Computed values

HISS run on β-Ga2O3 [C2/m], Zn on Ga's site, on the Ga site with 4 O neighbours at a mean 1.84 Å, net spin 2 μB at charge +1 and 1 μB at charge 0, in a metastable form at charge 0 finished: generalised configuration coordinate offset ΔQ between the +1 and 0 charge states = 2.80 amu^½ Å, largest atom displacement on changing charge state, +1/0 = 0.19 Å
LAK on r2SCAN geometries run on amorphous gallium zinc oxide with an atomic Ga:Zn ratio of 2:1, O atom (bonded to 1 Ga and 2 Zn; 2.76 Å from the defect) at an O vacancy holding two H (charge +2; as one H on metal and a hydroxyl; the missing O was bonded to 2 Ga and 1 Zn; nearest metals Ga at 1.8 Å, Ga at 1.9 Å, Zn at 3.2 Å, Ga at 3.4 Å and Ga at 3.5 Å) (remark: such values missed their lab check; a learned potential made the glass) finished: ¹⁷O QCC (C_Q) = -2.10 MHz
B3LYP-D4/C-PCM run on aqueous oxidation of the Si-Si bond of SiF3-SiH2CH3 (a cluster model of carbon-doped silicon) by HO2⁻, explicit solvation by 3 extra waters, 1 molar etchant, oxidation in more than one elementary step (remark: this method missed its lab check; another path, with a much lower barrier, may be taken instead) finished: Gibbs free energy increase at 25 °C between the two points that define the ωB97M-V barrier = 23.0 kJ mol⁻¹
LAK on r2SCAN geometries run on amorphous indium gallium oxide with an atomic In:Ga ratio of 1:2, O atom (bonded to 2 In and 1 Ga; 3.07 Å from the defect) at an O vacancy holding one H (charge +1; as H on metal; the missing O was bonded to 2 In and 1 Ga; nearest metals Ga at 1.9 Å, In at 2.7 Å, Ga at 3.0 Å, Ga at 3.2 Å and In at 3.2 Å) (remark: such values missed their lab check; a learned potential made the glass) finished: ¹⁷O QCC (C_Q) = 5.40 MHz
LAK with a full core hole on r2SCAN geometries run on amorphous gallium zinc oxide with an atomic Ga:Zn ratio of 1:1, O atom (neighbours Ga at 1.87 Å (which has 4 O), Ga at 1.93 Å (3 O), Zn at 2.10 Å (4 O); 2.94 Å from the defect) at an O vacancy (charge 0; the missing O was bonded to 2 Ga and 1 Zn; nearest metals Ga at 1.2 Å, Ga at 1.6 Å, Zn at 2.1 Å, Zn at 2.8 Å and Ga at 3.2 Å), spectral broadening 1 eV, measured ZnO peak used as the energy calibration standard (remark: such values missed their lab check; a learned potential made the glass) finished: X-ray absorption onset E_onset at the O K edge (0.25 Mb criterion) = 532.21 eV, centroid energy of the O K-edge absorption spectrum between 528 and 548 eV = 538.43 eV, E_peak (O K-edge XAS, peak 1 of 2) = 534.7 eV, O K-edge absorption peak energy (2nd of 2 peaks) = 537.7 eV
r²SCAN run on NbB2 [P6/mmm], Cl_i center, in equilibrium with Cl2 at 1 bar, compound phases excluded (remark: not checked against measurements; the real crystal is probably full of vacancies, unlike this ideal one; the small cell strains the interstitial, raising its energy) finished: log₁₀ ceq (dissolved Cl atoms per host atom, T = 100 °C) = -158.1, log₁₀ ceq (dissolved Cl atoms per host atom, T = 400 °C) = -89.9, log₁₀ ceq (dissolved Cl atoms per host atom, T = 800 °C) = -58.2
ωB97M-V//ωB97X-D3(BJ) run on the gas-phase protolysis SiHCl3 + PH3 → PH2SiCl3 + H2 (remark: this method missed its lab check on activation energies) finished: activation enthalpy at 298 K relative to the separated reactants on the singlet surface = 239.4 kJ mol⁻¹
PBEsol on r2SCAN geometries run on rearranged form of amorphous Si3N4 with NH2 and NH, then modified (added HF: 5.2 per nm²), recoil ejection of SiF(NH2)2 from the surface, kick along the outward normal to the group SiF(NH2)2 as a whole, which has 1 Si-N bond to the surface and whose Si lies 1.87 Å below the highest atom, 1.16 nm² cell at 0 K (remark: not checked against measurements; a learned potential made the glass) finished: E_removal (neutral SiF(NH2)2 to infinite separation, unrelaxed) = 5.67 eV
r2SCAN on HSE06 geometries run on HfO2 [Pca2_1], F_O-N_O complex, charge -1, spin 1/2, on the O site with 3 Hf at a mean 2.10 Å and the O site with 4 Hf at a mean 2.18 Å, about C1 symmetry, nucleus: O with 4 Hf at 2.11 to 2.21 Å, 2.14 Å from the atom with the most spin (remark: this charge is never the stable one; the electron may be partly the host's own) finished: ¹⁷O quadrupole coupling constant = 0.88 MHz, Voronoi spin population of the atom = 0.093 electrons
G0W0@ωB97X-D3(BJ)//ωB97X-D3(BJ) run on gaseous SiH2F(NsBu2), name: (di-sec-butylamino)fluorosilane (remark: not checked against measurements) finished: negative of the energy of occupied level 28 relative to vacuum, counted from the highest, degenerate levels grouped = 36.4 eV
r²SCAN run on amorphous indium zinc oxide with an atomic In:Zn ratio of 5:1, O atom (bonded to 1 In and 2 Zn; 3.80 Å from the defect) at an O vacancy holding one H (charge -1; as H on metal; the missing O was bonded to 4 In; nearest metals In at 1.9 Å, In at 2.0 Å, In at 2.3 Å, In at 2.9 Å and Zn at 3.7 Å) (remark: not checked against measurements; a learned potential made the glass; it may ionize in a larger cell; metals trap two of the electrons, and in HSE06 such forms are almost never as stable as charge +1; without the cell's charged background, about 0.2 eV higher per unit of positive charge; with the core hole its sign may differ) finished: O 1s XPS binding energy shift (initial-state approximation) referenced to the mean of all O sites in the defect-free film = -0.60 eV, O 1s binding energy shift in the initial-state approximation, relative to the same atom without the defect = -0.15 eV
r2SCAN+rVV10 run on amorphous HfF4, ligand transfer F* + BBr3 → Br* + BFBr2, which hands Br to a top Hf atom (originally bonded to 6 F), 1.39 nm² cell (remark: one site of one small amorphous model) finished: Br-Hf distance of the newly formed bond in the product = 2.46 Å
PBEsol run on (Zn, Si)-codoped w-Al0.67Sc0.33N with Zn on 8.33% and Si on 8.33% of cation sites, no applied stress, one quasirandom Al24Sc16Si4Zn4N48 supercell, single-domain homogeneous reversal by way of the h-BN-type structure (remark: not checked against measurements) finished: energy barrier for polarization reversal = 82.5 meV per formula unit, reaction energy of polarization switching, E_final − E_initial, without dopant rearrangement = 3.5 meV per formula unit, ferroelectric polarization Ps along c, half of the total reversal 2P_s = 111.2 μC cm⁻²
HSE06 ΔSCF on r2SCAN+rVV10 geometries run on AlN(10-10) surface with every topmost Al capped by one OH and every topmost N by one H, Si atom (in Cl5Si2; bonded to 2 Cl and Si, and to O of the surface) of the adsorbed product of the step O-H* + Si2Cl6 → O-Si(SiCl3)Cl2* + HCl (SiCl3 = trichlorosilyl), surface concentration Γ = 1.08 nm⁻² (remark: not checked against measurements; the surface is metastable, as it has a lower form; the product may have lower forms) finished: ΔEB(Si 2p3/2) relative to Si coordinated by 3 Cl and one Si in Si2Cl6 gas = -1.74 eV
RPBE//rev-vdW-DF2 run on reaction N2H4* → 2 NH2* on Ru(10-15) precovered with 1.2 dmpd per nm², 1.69 nm² cell, dmpd: 2,4-dimethylpentadienyl (remark: any barrier to entering the layer is left out) finished: transition-state energy relative to the gas-phase reactant = -0.40 eV
r2SCAN with semicore states run on amorphous In-Ga-Zn-O (In:Ga:Zn = 2:3:1), O atom (bonded to 1 In and 2 Ga at 1.88 to 2.21 Å), quenched sample no. 3, free of defects (remark: such values missed their lab check; a learned potential made the glass) finished: ¹⁷O QCC (C_Q) = 3.82 MHz